First-principles data

stack of bcc niobium (110) topped by hcp ruthenium (0001), bottom-to-top order, 9:11 surface-cell match, maximum strain 0.1%, 5° twist between close-packed rows of successive crystals
functional: PBEsol + Landauer transport
remark: the same calculation in r2SCAN missed its lab check; an idealized interface
Sharvin-corrected specific resistance: 0.700 fΩ m²
electron reflection coefficient R (mean), bottom Nb side incidence: 58.0 %
mean electron reflection probability for incidence from the upper Ru: 52.9 %
areal Landauer conductance: 0.7925 ×10¹⁵ S/m²